Calculated properties

[LAK on r2SCAN geometries] reduced-density amorphous InGaZnO₄ (ρ = 5.24 g cm⁻³), O atom (bonded to 2 In and 1 Zn; 3.64 Å from the defect) at interstitial H (charge +1; as a hydroxyl; nearest metals Ga at 2.3 Å, Zn at 2.5 Å, In at 2.6 Å, Ga at 2.8 Å and Zn at 3.4 Å) (remark: such values missed their lab check; a learned potential made the glass; includes a lasting rearrangement of the glass): quadrupole coupling C_Q of ¹⁷O = 3.82 MHz